Simulation summary

surface reaction Ni(CO)3_ads → Ni(CO)2_ads + CO_ads at the Ni/Si-terminated (111) surface of NiSi by r²SCAN+rVV10//rev-vdW-DF2 (remark: this method puts whole depositions too far uphill) => reaction energy at infinite separation of the adsorbed species -0.34 eV
amorphous In-Ga-O with In:Ga = 3:1, In atom (bonded to 5 O; to 6 O without the defect; 3.22 Å from the defect) at interstitial H (charge -1; as H on metal; nearest metals In at 1.8 Å, In at 1.9 Å, Ga at 3.1 Å, In at 3.2 Å and In at 3.4 Å) by r2SCAN (remark: such values missed their lab check, which had only other elements; a learned potential made the glass; usually not the lowest form at this charge; includes a lasting rearrangement of the glass; the sign means little, as η is near 1) => ¹¹⁵In C_Q -167 MHz, quadrupolar asymmetry parameter ηQ 0.99
α-cristobalite SiO2(101) with 4.9 Si-CH3 per nm², Cl atom (bonded to Si of the surface) of reacted Cl2 (split into CH3Cl (with CH3 from the slab, with no bond to the surface) and Cl (on Si)), coverage 0.61 per nm² by HSE06 ΔSCF on r²SCAN+rVV10 geometries (remark: not checked against measurements; other products may be lower) => Cl 2p3/2 XPS chemical shift referenced to the Cl-bonded Cl atom of gas-phase Cl2 -3.00 eV
4H-SiC, interstitial Ni atom (Ni_{i}), 4H polytype, charge +1, spin 1/2, about Cs symmetry, nucleus: Ni with 4 C at 1.90 to 2.07 Å and 6 Si at 2.22 to 2.37 Å, part of the defect and with the most spin by DD-PBE0 on HSE06 geometries (remark: not checked against measurements) => nuclear quadrupole coupling constant e²qQ/h of ⁶¹Ni -41.3 MHz
intermediate formed when TiF4 undergoes gas-phase ligand exchange with BH3 to yield TiHF3 and BH2F, singlet, with both the old and the new bonds by PW6B95-D3(BJ)//ωB97X-D3(BJ) (remark: not checked against measurements) => enthalpy minus the summed enthalpies of the isolated reactants, all at 298 K -49.2 kJ/mol
ferroelectric orthorhombic HfO2, N-H pair (N_{O}–H_{i}), in its lowest form at each charge by r2SCAN (remark: not checked against measurements) => defect relaxation volume in charge state +2 at EF = E_VBM 6.8 Å^3, ΔV_rel (q = +2, EF = EC) 10.4 Å^3, rate of change of the formation energy with equibiaxial tensile strain in (001), charge +2, Fermi level at the top of the valence band -102 meV/%, strain sensitivity of the charged-state formation energy at the VBM, q = +2, uniaxial tensile stress along [100], signed per unit tensile strain -24 meV/%
low-density amorphous structure of InGaZnO4 at 5.53 grams per cubic centimetre, In atom (bonded to 6 O; 2.83 Å from the defect) at interstitial H (charge +1; as a hydroxyl; nearest metals Ga at 2.5 Å, In at 2.7 Å, In at 2.7 Å, In at 2.8 Å and Zn at 3.1 Å) by r2SCAN (remark: not checked against measurements; a learned potential made the glass; without the cell's charged background, about 0.2 eV higher per unit of positive charge; with the core hole its sign may differ) => initial-state contribution to the In 1s binding energy shift from the average over In atoms in the defect-free film -0.11 eV, initial-state indium 1s core-electron binding energy minus that of the same atom without the defect 0.07 eV
tetragonal TiBaO3 [P4mm], interstitial Cr atom (Cr_{i}) by HSE06 (remark: the perfect host is probably unstable at 0 K; a lower state may be missing; less sure for a partly filled d or f shell; a charge may not be stable; an unsure finite-size correction; the host's gap is unsure; this method missed its lab check) => ε(6+/5+) − Ev 0.27 eV, Ec − ε(6+/5+) 3.10 eV
hydroxylated monoclinic ZrO2(-111), with 4.5 bridging OH per nm², reaction O-[C4H12NSi]* + Zr(NMe2)4 → O-Zr(NMe2)3* + [C4H12NSi]NMe2* (Zr(NMe2)4 = tetrakis(dimethylamido)zirconium) at a full inhibitor layer of bis(dimethylamino)dimethylsilane (bound by SiMe2(NMe2)2 + H* → SiC4H12N* + C2H7N; 2.3 per nm²), 1.33 nm² cell, gas at 10 Pa by transition-state theory on HSE06-D3(BJ)//r²SCAN+rVV10 (remark: not checked against measurements; from a constrained structure, not a true saddle; the reference layer relaxed to a lower form; with estimated vibrations) => activation energy of the reaction from the adsorbed state, from the local Arrhenius slope at 250 °C 4.05 eV, lg(k/s⁻¹) for the reaction starting from the adsorbed state, 250 °C -32.2, log10 of the reactive uptake coefficient at 250 °C -45.6
aqueous cleavage of the Si-Si bond of SiH(OSiH3)(SiH3)-SiH3 (a cluster model of silicon's native oxide) by HF, 3 further explicit waters, etchant at 1 mol/L, associative path by r²SCAN-D4/SMD//B3LYP-D4 (remark: this method missed its lab check; the change with temperature is unreliable) => log10 of the pseudo-first-order Eyring rate constant per bond in s⁻¹ at 80 °C and 1 mol/L etchant -1.0
Al(C2H5)F2(ads) → AlF2(ads) + C2H5(ads) on RuAl(100) with Al termination by harmonic transition-state theory on optB88-vdW//rev-vdW-DF2 (remark: the same calculation in rev-vdW-DF2 missed its lab check on barriers) => lg(k_fwd/s⁻¹) at 200 °C -0.8, lg(k_fwd/s⁻¹) at 300 °C 1.7, lg(k_fwd/s⁻¹) at 400 °C 3.4, log10 of the reverse rate constant in s⁻¹ at 300 °C, per site at unit coverages 7.0, reactive sticking coefficient at 300 °C (log10) 0.0
NH2NH adsorbed on Ru(0001) precovered with 9.8 O per nm², 1.02 nm² cell by rev-vdW-DF2 (remark: this method missed its lab check on clean surfaces) => ΔEf [NH3(g)/H2(g) reference] 0.11 eV, ΔΔE_ads vs. clean surface (positive = weaker binding) 0.07 eV
amorphous indium gallium zinc oxide with an atomic ratio of In:Ga:Zn = 1:1:2, In atom (with a share of the trapped electrons; neighbours O at 2.10, 2.15, 2.19 and 2.31 Å; nearest metal In at 2.80 Å; 2.64 Å from the defect) at interstitial H (charge -1; as a hydroxyl; nearest metals Ga at 2.4 Å, In at 2.6 Å, Zn at 2.9 Å, Ga at 3.1 Å and Ga at 3.3 Å) by LAK ΔSCF on r²SCAN geometries (remark: not checked against measurements; a learned potential made the glass; metals trap two of the electrons, and in HSE06 such forms are almost never as stable as charge +1; includes a lasting rearrangement of the glass; without the cell's charged background, about 0.2 eV higher per unit of positive charge) => ΔEB(In 3d) with respect to the pristine-film In average -0.43 eV
gas-phase reaction Rh(EtCp)(chd) + NH3 → Rh(NH2)(chd) + EtCpH, chd: 1,3-cyclohexadiene by transition-state theory on PBE0-D3(BJ) (remark: not checked against measurements; the saddle lies below the separated products; the barrier from the reactants' complex may be much higher) => decadic logarithm of the rate per molecule (s⁻¹) at T = 200 °C with 100 Pa of the co-reactant -15.3, decadic logarithm of the rate per molecule (s⁻¹) at T = 300 °C with 100 Pa of the co-reactant -12.3, decadic logarithm of the rate per molecule (s⁻¹) at T = 400 °C with 100 Pa of the co-reactant -10.1
amorphous indium gallium zinc oxide with an atomic ratio of In:Ga:Zn = 2:1:1, In atom (bonded to 6 O at 2.16 to 2.26 Å), defect-free, quenched sample 6 by LAK on r²SCAN geometries (remark: such values missed their lab check, which had only other elements; a learned potential made the glass) => ¹¹⁵In C_Q 137 MHz
TiN, Zn-vacancy pair (Zn_{Ti}–V_{Ti}), in the lowest form on its migration path by PBEsol (remark: a rival form or path lies close; not checked against measurements) => lowest principal elastic dipole moment (positive sign: defect expands the lattice) -6.2 eV, intermediate eigenvalue of the elastic dipole tensor (positive for lattice expansion) -3.1 eV, P1 (elastic dipole principal values ordered P1 ≥ P2 ≥ P3, positive for dilatation of the crystal) -3.1 eV
an isolated pair of neutral Rh and La atoms, lowest electronic state found, relative to the separate atoms by scalar-relativistic PBE0 (remark: not checked against measurements) => V(r = 0.35 Å) 9246.7 eV, V(r = 0.4 Å) 6411.5 eV, V(r = 0.45 Å) 4622.3 eV, V(r = 0.5 Å) 3407.4 eV, V(r = 0.6 Å) 1902.4 eV, V(r = 0.7 Å) 1096.3 eV
perovskite CaTiO3 with 2 Ga for Ti and 1 O vacancy in 8 formula units, lowest arrangement found, stress-free, space group Pm, pseudocubic axes a ≤ b ≤ c by LDA (remark: not checked against measurements; includes local shifts around the defects) => polar displacement parallel to a averaged over titanium sites 0.029 Å, mean polar off-centring of titanium along the b axis 0.014 Å, average polar displacement of Ti along c 0.000 Å
Si, Al-Na pair (Al_{Si}–Na_{i}), in its lowest form at each charge by DD-r²SCAN => Ω_rel at q = 0 18.9 Å^3, slope of the defect formation energy versus biaxial strain in the (001) plane (tensile positive) for charge state 0 -147 meV/%, strain derivative of the defect formation energy for uniaxial stress along [110] (tensile strain positive), charge state 0, minimum over defect orientations -73 meV/%, strain derivative of the defect formation energy for uniaxial stress along [110] (tensile strain positive), charge state 0, maximum over defect orientations -65 meV/%
SiGe (F-43m) with Ga on 3.7% of the Ge sites (8.7×10²⁰ cm⁻³), ordered alloy, periodic array of neutral dopants, at the undoped r2SCAN lattice, no spin-orbit coupling by HSE06 on r²SCAN geometries (remark: not checked against measurements) => energy separation of the L valley from the lowest conduction band minimum in the undoped crystal 0.430 eV, dopant-induced change in the L-valley offset from the conduction band edge 0.008 eV
the aqueous cleavage of the P-O bond of [PH(O)2-OPH(O)2]²⁻ by water, 3 further explicit waters, in pure water, associative path by DLPNO-CCSD(T)/CBS//B3LYP-D4 plus ωB97M-V/SMD solvation (remark: this method missed its lab check; in ωB97M-V/SMD it lies below a neighboring minimum, so is no barrier from that side; continuum solvation is poor at so high a charge) => G_rel(TS2) at 25 °C (P–O bond rupture, isolated reactants = 0) 100.1 kJ/mol
clean (110) surface of tungsten, Cl atom (bonded to 3 W of the surface) of reacted AlMe2Cl (split into C2H6Al (on W) and Cl (on W)), coverage 0.88 per nm² by RPBE ΔSCF on r²SCAN+rVV10 geometries (remark: its lab check passed, but had no case like this; other products may be lower) => EB(Cl 2p3/2) (EF = 0, calibrated to one experimental line) 199.70 eV
cubic Al2Au [Fm-3m], neutral Al-site vacancy (V_{Al}), removed Al referred to the pure element by RPBE on rescaled r²SCAN geometries (remark: not checked against measurements) => defect formation energy 1.50 eV
tausonite (TiSrO3), substitutional Si on the Ti site (Si_{Ti}) by HSE06 => closest silicon–oxygen distance, charge state +2 1.68 Å, Δr(Si) from the lattice site, q = +2 0.29 Å, closest silicon–oxygen distance, charge state 0 1.84 Å, Δr(Si) from the lattice site, q = 0 0.00 Å